Formula & Case & Functional & Remark & Result \\
\hline
anatase-phase TiO2 with 1 Nd substituted for Ti and 1 H inserted interstitially in a cell of 8 formula units & most stable arrangement identified, cell fully relaxed at 0 GPa & HSE06 on r2SCAN+rVV10 geometries & the same calculation in r2SCAN+rVV10 missed its lab check; the rutile cell is partly reconstructed; these methods wrongly put other TiO2 phases below rutile & energy difference ΔE relative to the rutile structure -81.8 meV per formula unit \\
decomposition step of surface-bound cyclic C(CH2CH)CH(O)CHCHCHCH to cyclic C(CHCH)CH(O)CHCHCHCH plus adsorbed H on Ru(10-11) & - & harmonic transition-state theory on RPBE//rev-vdW-DF2 & - & decadic logarithm of the forward rate coefficient in s⁻¹ at 200 °C 11.0; decadic logarithm of the forward rate coefficient in s⁻¹ at 300 °C 11.4; decadic logarithm of the forward rate coefficient in s⁻¹ at 400 °C 11.6; log10 of the reverse rate coefficient in s⁻¹ per surface site at 300 °C, for unit coverages of the reacting species 6.2 \\